Simulation summary

1. monoclinic Sm2Ta2O7Cl2 (001) [C2/m], O termination above SmO2: r²SCAN surface energy 1.28 J/m²